According to r2SCAN+rVV10, AgMgGaTe3 [Cm] has a magnetic moment of 0.00 μB/atom.
According to r2SCAN+rVV10, Cs2GeTeS2 [C2/m] has an incompressibility of 16 GPa.